Formula  Space group  Theory  Density [g/cm³]  Mean distance to the nearest neighbour [Å]  Lattice constant a [Å]  Lattice constant c [Å]  Mean distance from the Al site to its 4 nearest neighbours [Å]
Al3GaN4  P-4m2  GGA-PBEsol  4.010  1.901  3.120  8.795  1.897